First-principles data

## Ba1 Cu1 Ni1 O5 Y1 [P4mm, tetragonal], Fe_Cu, 1 in 4
hybrid DFT (HSE06) results
density of states N(E) averaged over approximately E_F ± 0.4 eV: 0.104 states/eV per atom
DOS spin polarization near E_F: 99.18 %
net magnetic moment of the simulation cell (spin only): 7 μB
largest single-site spin moment (m_max): 3.878 μB

## indium gallium aluminum phosphide InGa3Al4P8 [R3m, rhombohedral], Ga_Al^0 (site 1 of 4), 48-atom cell, from the pure elements
DFT (PBEsol) results
defect formation enthalpy ΔH_f: 0.4 eV

## Rh-Co compound Rh4Co [R-3m, rhombohedral], (11-20) surface plane, 5.3 Å film
DFT (PBEsol) results
specific surface energy: 2.9 J/m2

## bismuth indium selenide BiInSe3 [Pnma, orthorhombic], (100) surface plane, 14.7 Å film
HISS results
calculated direct band gap: 1.951 eV

## aluminum tin oxide Al2SnO5 [Cmcm, orthorhombic], vanadium replacing Sn, 1 in 6
hybrid DFT (HSE06) results
remark: doubtful
calculated widest band gap in the vicinity of the Fermi level: 3.141 eV

## D022 NbAl3
r²SCAN+D3(BJ)-ATM+SOC results
density of states N(E) averaged over approximately E_F ± 0.4 eV: 0.158 states/eV per atom

## lanthanum gallium germanide LaGa2Ge2 [P-3m1, trigonal]
r²SCAN+SOC results
remark: doubtful: it includes the strain energy of another functional's geometry
formation energy: -0.5 eV atom⁻¹

## Pb3 Se3 Sn1 Te1 [P4mm, tetragonal], (110) surface plane, 15.7 Å film
TPSS results
remark: doubtful: it includes the strain energy of another functional's geometry
specific surface energy: 0.2 J/m2